At the r²SCAN+rVV10 level, Ag2MgSnS4 in I-4 shows a modulus of elasticity in shear of 13 GPa and a modulus of elasticity of 37 GPa. According to r²SCAN+rVV10, SnGe3Se4 in R3m, rhombohedral has a D_calc of 5.63 g/cm³, a decomposition energy (negative if stable) of 63 meV per atom and an atomization energy per atom of 3.55 eV per atom. At the r2SCAN level, a (321) slab of Sr2HgGe (strontium mercury germanide) in Fm-3m, cubic shows a surface formation energy of 0.66 J/m2. At the r2SCAN level, intermetallic YHf2Cu2 in I4/mmm, tetragonal shows a formation energy of -0.15 eV per atom.